Task: estimate the PBEsol, at 300 K with vibrations result for LiFe$_3$NiP$_{12}$ (space group R$\bar{3}$).
Answer: vibrationally corrected PBEsol equilibrium volume at room temperature 13.52 Å³ per atom

Q: What does Boltzmann equation in PET-MAD, on a structure that the potential relaxed and DFT didn't give for Ag$_2$ZnSiO$_4$ (space group P4$_1$22) (temperature: 300)?
A: The off-diagonal fraction κ$_{OD}$/κ$_L$ at room temperature (phonon Boltzmann transport, MLFF) is 8 %, the proportion of heat-carrying phonon scattering due to 4-phonon interactions at room temperature (Peierls-Boltzmann equation, machine-learning force field) is 18 % and the MLIP-BTE mean free path Λ$_{50}$ at 50% thermal conductivity accumulation at room temperature is 16.0 nm.

Task: estimate the HSE06+D3 result for NH$_4$BiI$_4$ (space group C2).
Answer: net magnetization 0.00 μB/atom

Q: What does r²SCAN give for HfCu$_2$P$_2$ (space group P$\bar{3}$m1)?
A: The Drude plasma frequency calculated with r2SCAN is 2.58 eV, the Ziman resistivity ρ$_e$-ph at T = 77 K (r²SCAN) is 3.52 uOhm cm, the temperature coefficient of the phonon-limited resistivity at room temperature in r2SCAN is 0.38 % per K, the r2SCAN Drude scattering time τ at room temperature is 29.2 fs, the resistivity anisotropy ρ$_{max}$/ρ$_{min}$ (r2SCAN) is 1.55 and the electrical resistivity due to phonon scattering at room temperature in the direction of highest conductivity, calculated with r²SCAN is 19.14 uOhm cm.

In the lab, GaBr3 (orthorhombic) shows a density of 3.69 g/cm³ (298 K).
Q: What does HSE06+D3 give for GaBr$_3$ (gallium(III) bromide) (space group P2$_1$/c)?
A: The computed minimum direct band gap is 4.48 eV, the calculated density is 4.09 g/cm³ and the E$_{hull}$ (compound itself excluded from the hull) is -181 meV/atom.

Task: estimate the r²SCAN result for Zr$_4$GeP$_3$ (space group Pm$\bar{3}$m).
Answer: computed band gap 0.00 eV

Q: What does r²SCAN give for YSn$_2$TaO$_6$ (space group Fm$\bar{3}$m)?
A: The net magnetization is 0.00 μB/atom.

Task: estimate the r²SCAN result for YPaPt$_4$ (space group Amm2).
Answer: calculated density 15.70 g/cm³, E$_{hull}$ (compound itself excluded from the hull) 26 meV/atom, crystal binding energy relative to isolated atoms 6.71 eV/atom and D(E$_F$) 0.66 per eV per atom

Experiment gives KCN (cubic, Fm-3m) a refractive index of 1.41 (at 589 nm).
Q: What does HSE06, of the electrons alone, at long wavelengths give for KCN (potassium cyanide) (space group R3m)?
A: The Δn is 0.109 and the index of refraction (n) is 1.475.

Q: What does r²SCAN give for BaCu$_2$Al (space group R$\bar{3}$m)?
A: The flat-surface solar absorptance is 39 %, the −Re(ε)/Im(ε) at a wavelength of 555 nm is 0.97, the optical reflectivity at a wavelength of 555 nm is 62 %, the light transmittance τ$_v$ of a layer of thickness 10 nm under daylight illumination is 50 %, the reflectivity difference ΔR between polarisations at λ = 555 nm is 31 points and the ratio of the second-largest to the largest principal plasma energy is 1.

As measured, PbTiO3 (tetragonal, P4mm) has a refractive index of 2.75 (at 589 nm).
Task: estimate the r2SCAN, of the electrons alone, at long wavelengths result for PbTiO$_3$ (lead titanium oxide) (space group R$\bar{3}$c).
Answer: Δn 0.008 and index of refraction (n) 2.760

Task: estimate the r²SCAN result for wolframite-type magnesium molybdate.
Answer: calculated density 4.69 g/cm³, E$_{hull}$ (compound itself excluded from the hull) 6 meV/atom and crystal binding energy relative to isolated atoms 5.60 eV/atom

Task: estimate the r2SCAN+D4 result for LaI$_2$F (space group P6$_3$/mmc).
Answer: minimum over directions of the lattice thermal conductivity κ$_l$ at room temperature from r2SCAN Boltzmann transport 0.58 W/(m K), mean fractional phonon linewidth at room temperature from r²SCAN Boltzmann transport calculations 2.2 %, κ$_L$,max/κ$_L$,min (r2SCAN+vdW, 300 K) 6.9, phonon MFP at 50% of cumulative κ$_L$ at room temperature from the Boltzmann transport equation with r2SCAN 20.7 nm, isotope-pure κ$_{ph}$ at room temperature, averaged over directions (BTE, r2SCAN) 2.84 W/(m K) and lattice thermal conductivity along the most conductive direction at room temperature (dispersion-corrected r2SCAN) 4.0 W/(m K)

In experiments on PbO (P4/nmm), the band gap is 1.92 eV (α-PbO litharge, tetragonal).
Q: What does HSE give for PbO (space group P4/nmm)?
A: The computed band gap is 2.59 eV.

Task: estimate the HSE result for rubidium potassium titanium sulfide (RbK3TiS4) (space group R3m, rhombohedral).
Answer: mean atomic volume 40.4 Å³ per atom

Task: estimate the r2SCAN+rVV10 result for T2-MgAl$_2$C$_2$.
Answer: computed band gap 2.10 eV

Q: What does r2SCAN+rVV10 give for GaTeI (space group Pnnm)?
A: The maximum eigenvalue of the hole effective-mass tensor is 38.79 m₀, the splitting between the top two valence bands at the VBM is 0.01 eV, the minimum energy separation to the next conduction band for states near the CBM is 0.00 eV, the smallest energy separation to the next band among states near the valence band maximum is 0.00 eV and the hole effective mass averaged in the layer plane is 0.60 m₀.

Q: What does r²SCAN give for ScMgIn (space group P-62m)?
A: The mean atomic volume is 22.8 Å³ per atom.

Task: estimate the PBEsol, for the best-conducting or the mean polarisation result for CaPb$_2$AuO$_6$ (space group Cmmm) (wavelength: 633, thickness: 200).
Answer: lowest plasmon excitation energy (polarization-averaged or polarized along the best-conducting direction) 1.25 eV

Task: estimate the r²SCAN result for Na$_3$MoO$_4$Cl (space group P4/nmm).
Answer: formation energy from the elements -2.21 eV/atom

Q: What does r²SCAN give for YbZnSn (space group P63mc)?
A: The Drude plasma frequency calculated with r2SCAN is 2.26 eV, the line resistivity at 8 nm linewidth and 300 K (square cross-section, r2SCAN) is 45.6 uOhm cm, the Ziman resistivity ρ$_e$-ph at T = 77 K (r²SCAN) is 3.43 uOhm cm, the temperature coefficient of the phonon-limited resistivity at room temperature in r2SCAN is 0.349 % per K, the r2SCAN Drude scattering time τ at room temperature is 53.2 fs and the resistivity anisotropy ρ$_{max}$/ρ$_{min}$ (r2SCAN) is 2.38.

Task: estimate the an independent-particle absorption spectrum (r2SCAN, shifted to HSE06's gap) result for NaCa$_4$Nb$_3$S$_{12}$ (space group P2$_1$/c) (gap: HSE06, wavelength: 589, thickness: 500).
Answer: computed energy of the absorption threshold above the fundamental gap 0.01 eV, real part of the complex refractive index at 589 nm 2.40 and birefringence at 589 nm 0.155

Q: What does GGA-PBEsol give for MgNb$_2$MoH$_4$ (space group P4/mmm)?
A: The electron-phonon-coupling-weighted log-average phonon energy is 33.9 meV, the London penetration depth λ$_L$ in the clean limit is 60 nm, the intrinsic coherence length ξ$_0$ is 283 nm, the spread of SC gap Δ(k) over the FS is 92 % and the electron–phonon coupling constant times mean square phonon energy is 2381 meV².

Task: estimate the r2SCAN+rVV10 result for Mg$_3$Pt$_2$ (space group P6/mmm).
Answer: calculated density 5.46 g/cm³, crystal binding energy relative to isolated atoms 3.92 eV/atom and D(E$_F$) 0.236 per eV per atom